DFT results

monoclinic Ag3 Au1 Ba6 (P2_1/m, monoclinic), neutral missing Au atom (VAu), Au-rich
functional: r2SCAN meta-GGA
defect formation energy: 1.7 eV

rock-salt YS (Fm-3m), (111) surface, ending in half a plane of S over Y
functional: r2SCAN meta-GGA
work function: 4.4 eV

monoclinic Hf3 N4 (C2/m, monoclinic), P-on-N substitution (PN), site 4i at 0.38 0 0.11
functional: r²SCAN with HSE06 band edges
remark: further charges may be stable
transition level above valence band (+4/0): 1.20 eV
transition level below conduction band (+4/0): 0.68 eV

trigonal Ba4 Ir2 O9(01-12) surface (P-3m1, trigonal), top layer a half-occupied layer of O, then Ir, 2 O and BaO
functional: r2SCAN meta-GGA
moment within spheres of topmost atoms (Ir): 0.87 μB

WMoS4 (Cmm2), (010) surface, ending in 2 S over WMo
functional: r²SCAN+rVV10
cleavage energy: 22.4 meV/Å²
tensile surface stress averaged over directions: 0.0 N/m

monoclinic O9 Sr3 Ti2 V1(110) surface (C2/m, monoclinic), top layer a half-occupied layer of O, then SrTiO
functional: r²SCAN+U
mean surface energy: 1.19 J/m²
mean tensile surface stress averaged over directions: -0.1 N/m

2H-MoS2, O-H pair (O_{S}–H_{i})
functional: HSE06 hybrid DFT
binding energy (positive if they attract) (Fermi level at the valence band's top): 0.96 eV
binding energy (positive if they attract) (Fermi level at mid-gap): 0.96 eV
binding energy (positive if they attract) (Fermi level at the conduction band's bottom): 0.66 eV
binding energy (positive if they attract) (between neutral defects): 0.90 eV

Sr2ScGaO5 (Ima2), neutral Ga vacancy, Ga-rich
functional: r2SCAN meta-GGA
unrelaxed formation energy: 10.02 eV
change of net moment: 1 μB

O2 Sn1, Cu diffusing interstitially, rutile, singly positive
functional: CCSD(T) embedded in RPA+
remark: In this method r2SCAN's two structures are level within 0.03 eV, so they probably aren't its own minimum and saddle, and its own barrier may be higher; this method missed its lab check
migration barrier (along [0 0 1]): 0.00 eV

tetragonal ordered In0.5Al0.5P (P-4m2, tetragonal), Mg-on-Al substitution (MgAl), in the growth that favours it most
functional: r²SCAN with HSE06 band edges
formation energy with Fermi level at valence band top (charge 0): 1.30 eV
formation energy with Fermi level at valence band top (charge -1): 1.37 eV

2H-WSe2, Sc-on-W substitution (ScW), in the growth that favours it most
functional: r²SCAN+rVV10 with HSE06 band edges
remark: further charges may be stable
formation energy with Fermi level at valence band top (charge +1): 2.69 eV
formation energy with Fermi level at valence band top (charge 0): 2.39 eV
formation energy with Fermi level at valence band top (charge -1): 2.82 eV
formation energy with Fermi level at valence band top (charge -2): 3.63 eV

triclinic ordered Hf0.25Zr0.75O2 (P1, triclinic), electron self-trapping
functional: r2SCAN meta-GGA
trapping energy: 0.32 eV
level below conduction band: 1.06 eV
distortion energy: 0.74 eV

ZnSnSbAs (Cc), As vacancy
functional: r²SCAN+rVV10 with HSE06 band edges
transition level above valence band (0/-1): 0.01 eV
transition level below conduction band (0/-1): 0.50 eV

Mn0.5Cd0.5Se (F-43m, cubic), substitutionally disordered alloy
functional: r²SCAN+rVV10
mixing energy: 7.0 meV/atom
interaction parameter: 0.056 eV per shared site
net spin moment: 0.00 μB/atom
density: 5.10 g/cm³
volume above Vegard's law: 0.2 %

gamma-LiBO2, Si-on-B substitution (SiB)
functional: DD-RSH-CAM
remark: further charges may be stable
transition level above valence band (+1/-1): 8.96 eV
transition level below conduction band (+1/-1): 2.73 eV
transition level above valence band (-1/-2): 10.50 eV
transition level below conduction band (-1/-2): 1.19 eV
transition level above valence band (-2/-3): 10.76 eV
transition level below conduction band (-2/-3): 0.93 eV

orthorhombic F3 Y1 (Pnma, orthorhombic), Ge diffusing interstitially, orthorhombic, net charge 0
functional: r2SCAN meta-GGA
migration barrier (along [0 1 0]): 0.42 eV
upper bound on the migration barrier (in all three dimensions): 1.01 eV